Calculated properties

F-43m phase of AlP with Te-for-P substitution at 6.25% of the P positions (doping level 1.5×10²¹ cm⁻³), without spin-orbit coupling, periodic arrangement of neutral dopant atoms, undoped bulk r2SCAN cell dimensions by TASK on r2SCAN geometries (remark: not checked against measurements) => band velocity at the Fermi surface normalized to the undoped band's (corrected for the dopant array's band folding) 1.07, spectral weight of the band crossing E_F after unfolding 84 %, fraction of the band's weight on tellurium at the Fermi surface 4.8 %, projected weight of the undoped band on the atom to be replaced, at the Fermi surface 2.9 %
an adlayer of EtCp on Al-terminated NiAl(100), 1.49 nm² cell by rev-vdW-DF2 (remark: a forced packing, past saturation) => electron work function at a surface coverage of 5.4 nm⁻² 3.59 eV, mean atoms-in-molecules (Bader) net charge per adsorbate at 5.4 per square nanometre -0.90 e
ZnTe in F-43m, Al on Zn's site, charge +1, no free-carrier scattering, 1e20 defects/cm³ by r2SCAN + T-matrix and Boltzmann transport (remark: this method missed its lab check on dopants that give free carriers; the defect's scattering is probably a little low) => LTC at 300 K with a 20 nm boundary MFP 2.80 W/mK, LTC at 300 K with a 100 nm boundary MFP 5.92 W/mK, LTC at 300 K with a 1000 nm boundary MFP 11.6 W/mK
Si0.5Ge0.5(100), with OH on each dimer's Si and H on its Ge, on alternate sides of the row, C atom (in C2H5; bonded to 2 H and C, and to Si of the surface) of reacted ZnEt2 (split into C2H5Zn (on Ge and O) and C2H5 (on Si)), coverage 0.82 per nm² by HSE06 ΔSCF on r2SCAN+rVV10 geometries (remark: not checked against measurements; one random arrangement of the alloy; other products may be lower) => carbon 1s core-level binding energy shift relative to C with 2 H, C and Zn neighbours in gaseous diethylzinc -0.98 eV
NbC in Fm-3m, Zn migration by the vacancy mechanism, on C's site, paired with a vacancy of C by PBEsol on r2SCAN geometries (remark: not checked against measurements; the ideal crystal is unstable in this method) => binding energy of the solute–vacancy pair (positive values mean binding) -0.07 eV
bare Rh(111), surface Rh atom (bonded to 9 Rh, and to N of the adsorbate; 0.1 Å above the adsorbate-free surface's top heavy atom) beside intact adsorbed HNEtMe, coverage 1.01 per nm² by PBEsol ΔSCF on r2SCAN+rVV10 geometries (remark: its lab check passed, but had no case like this) => E_B(Rh 3d5/2) (E_F = 0, calibrated to one experimental line) 307.11 eV, Rh 3d5/2 binding energy shift relative to the substrate peak -0.11 eV
water-solvated [Ru(H₂PO₄)₃(H₂O)₃] complex, octahedral, doublet, ligand bound by 3 phosphoryl O, protonated at phosphoryl O ×6; ligand, in any protonation state: phosphate by ωB97M-V/SMD//B3LYP-D4 with no outer waters => HOMO eigenvalue -9.322 eV, energy of the lowest unoccupied molecular orbital (which may be diffuse) -0.970 eV, Gibbs energy of solvation in a continuum solvent -275.6 kJ mol⁻¹, dipole moment μ 22.06 D
the gas-phase dissociative ionization e⁻ + Se(tBu)2 → Se(tBu)⁺ + tBu + 2 e⁻ by r2SCAN-D4//ωB97X-D3(BJ) (remark: not checked against measurements) => thermochemical threshold at 0 K 10.42 eV